| compound | space group | functional | result |
|---|---|---|---|
| monoclinic BiLuO4 | P2/m, No. 10 | HSE06 hybrid DFT | calculated band gap 1.74 eV |
| GaN: GaN with 1 O and 3 H added, and 1 Ga and 1 N removed, in charge state +1, structure 9ed59a | - | r2SCAN meta-GGA | energy from the start -3.36 eV |
| trigonal ordered Ga0.75Al0.25Se | P3m1, No. 156 | HSE06 hybrid DFT | calculated least direct gap 2.07 eV |
| orthorhombic Al6Sr2O11 | Pnnm, No. 58 | r2SCAN meta-GGA | net moment 0.00 μB per atom |